IrLaSi3 (I4mm, No. 107) by r2SCAN -> ρ 7.60 g/cc, formation energy with respect to competing phases -60 meV/atom, cohesive energy Ec 5.91 eV atom⁻¹, N(EF) 0.31 per eV per atom
TaAu3Te4 (P-43m, No. 215), temperature: 600, bands: hse06, carriers: holes, doping: 19 by perturbation theory (r²SCAN) -> ion-clamped dielectric constant passed to AMSET 9.6